At the HSE06 level, Al3 Mn1 Rh2 (P4/mmm) (-1.5% equibiaxial strain in (001)) shows a net moment of 0.51 μB/atom. At the PBEsol level, Ag1 Cu1 Ga2 Se4 (I$\bar{4}$) (under an applied pressure of 4 GPa) shows a lowest optical phonon at the zone centre (negative if imaginary) of 30.56 cm⁻¹. At the PBEsol level, MgHfRuAu (F-43m) shows a density of states within about 0.2 eV of the Fermi level of 0.557 states/eV per atom, a mean Fermi velocity of 5.390 10⁵ m/s, an elastic constant C11 of 145.4 GPa, an elastic constant C12 of 160.2 GPa, an elastic constant C44 of 70.23 GPa and a Drude plasma energy (mean over directions) of 5.355 eV. At the PBEsol level, Ag1 Ba1 Mg1 (P$\bar{6}$m2) shows a lowest optical phonon at the zone centre (negative if imaginary) of 68.52 cm⁻¹. At the optB88-vdW level, trirutile MgBi$_{2}$O$_{6}$ (uniaxially strained by +3% along [001]) shows an energy relative to the unstrained cell of 6.758 meV/atom and a uniaxial stress, positive in tension of 5.368 GPa. According to SevenNet-l3i5 (machine-learned potential), Ba1 F1 Si1 (R$\bar{3}$m) has a shear modulus (Hill average) of 13.16 GPa, a Young's modulus (Hill average) of 35.69 GPa, a Poisson's ratio (Hill average) of 0.355, a longitudinal speed of sound in a polycrystal of 3.685 km/s, a transverse speed of sound in a polycrystal of 1.745 km/s and an elastic Debye temperature of 203.7 K. According to r2SCAN, Al5 P4 Sb1 (Imm2) has a hole mass (harmonic mean over directions) of 0.348 m_e. At the PET-OMAD-S (machine-learned potential) level, Cs1 K1 Se1 (P4/nmm) (remark: without LO-TO splitting) shows a top optical phonon of 146 cm-1.